Simulation summary

[r²SCAN+D3(BJ)] Ca3NbN3 (space group Cmcm), neutral Ca vacancy (5-fold site), 28-atom cell, from the pure elements: ΔEf = 4.1 eV
[r²SCAN+SOC] trigonal Zr6RuBi2 (space group P31m, No. 157), neutral Zr-on-Bi antisite defect (Zr_{Bi}), relative to the pure elements, supercell of 27 atoms: ΔEf = 1.9 eV
[HSE06] hexagonal Ti6RuAlC4 (space group P-6m2, No. 187), neutral Ru-on-Ti antisite defect (Ru_{Ti}) (site 1 of 3), relative to the pure elements, supercell of 48 atoms (remark: doubtful: it includes the strain energy of another functional's geometry): ΔEf = 1.3 eV
[PBEsol] AgS2 (space group P2/c), neutral Ag vacancy (site 1 of 2), 24-atom cell, Ag-rich: ΔEf = 1.4 eV